{"compound": "intermetallic Cr8Ru", "space_group": "I4/mmm", "method": "DFT-r2SCAN", "remark": "doubtful: a missing or small moment may come from starting with too little spin, or none", "ΔE_f [eV/atom]": 0.29}
{"compound": "ScPt2Ga", "space_group": "P4/mmm", "method": "RPA@r2SCAN", "remark": "doubtful: it includes the strain energy of another functional's geometry", "ΔE_f [eV/atom]": -0.98}
{"compound": "HfZr3Sb2As2", "space_group": "P-6m2", "method": "DFT-HSE06", "remark": "doubtful: it includes the strain energy of another functional's geometry", "ΔE_f [eV/atom]": -1.11}
{"compound": "Cd2Mg2S3Se", "space_group": "R3m", "method": "rSCAN", "remark": "doubtful: it includes the strain energy of another functional's geometry", "ΔE_f [eV/atom]": -1.19}
{"compound": "CoFe7", "space_group": "Fm-3m", "method": "DFT-HSE06", "remark": "doubtful", "ΔE_f [eV/atom]": 0.04}
{"compound": "SnSi7C3Ge5", "space_group": "R3m", "method": "DFT-r2SCAN", "ΔE_f [eV/atom]": 0.33}
{"compound": "Ag9Cu", "space_group": "P4/m", "method": "N12", "remark": "doubtful: it includes the strain energy of another functional's geometry", "ΔE_f [eV/atom]": 0.03}
{"compound": "intermetallic MgRuGa", "space_group": "Cmcm", "method": "DFT-PBEsol", "ΔE_f [eV/atom]": -0.23}
{"compound": "intermetallic Au6InSn", "space_group": "P-6m2", "method": "DFT-PBEsol", "ΔE_f [eV/atom]": -0.09}
{"compound": "intermetallic La3Zn2Sn2", "space_group": "Immm", "method": "DFT-PBEsol", "ΔE_f [eV/atom]": -0.63}
{"compound": "barium calcium zinc arsenide (BaCaZn4As4)", "space_group": "Cmmm", "method": "SevenNet-0 (machine-learned potential)", "ΔE_f [eV/atom]": -0.62}
{"compound": "C4H7BrClNS2", "space_group": "Cc", "method": "DFT-HSE06", "ΔE_f [eV/atom]": -0.13}
{"compound": "SnTiPtSe6", "space_group": "P-31m", "method": "MS-PBEl", "remark": "doubtful: it includes the strain energy of another functional's geometry", "ΔE_f [eV/atom]": -0.58}
{"compound": "intermetallic Ru3Ni", "space_group": "P4/mmm", "method": "DFT-PBEsol", "ΔE_f [eV/atom]": 0.15}
{"compound": "silver indium telluride (AgInTe2)", "space_group": "Amm2", "method": "MACE-MPA-0 (machine-learned potential)", "ΔE_f [eV/atom]": -0.27, "measured": "AgInTe2 (I-42d): formation enthalpy = -123 kJ/mol"}
{"compound": "Sn3VS7Se", "space_group": "P3m1", "method": "rVV10", "ΔE_f [eV/atom]": -0.53}